Formula  Space group  Case  Method  Remark  Highest local vibrational mode (LVM) frequency with only this atom allowed to move [cm⁻¹]  ν̃_E (intermediate-stiffness axis, all other atoms fixed) [cm⁻¹]  Einstein wavenumber along the softest principal axis (all other atoms fixed) [cm⁻¹]
HfSiO4  I41/amd  N on O's site next to interstitial H, charge 0, C1 symmetry, atom: the defect's N, with 1 H, 1 Si and 2 Hf as neighbours  r²SCAN  -  967  857  524
diamond-cubic germanium  #227  Sb–H complex (Sb_Ge–H_i), at the measured lattice, charge 0, C3v symmetry, atom: the defect's H, with 1 Ge as neighbours  r²SCAN  the cell may be too small  1721  755  753
4H-SiC  P63mc  interstitial O next to interstitial O, 4H polytype, charge 0, Cs symmetry, atom: the defect's O with the shorter distance to its nearest C, with 1 C and 1 Si as neighbours  r²SCAN  -  846  698  455
monoclinic HfO2  P21/c  Si on Hf's site next to interstitial N, charge +3, C1 symmetry, atom: the defect's N, with 3 O, 1 Si and 1 Hf as neighbours  r²SCAN  -  1013  767  700